Hg2STe (I-42d) / N12-SX / calculated band gap 0.00 eV
Ga2InP3 (C2/m) / HISS / calculated band gap 1.48 eV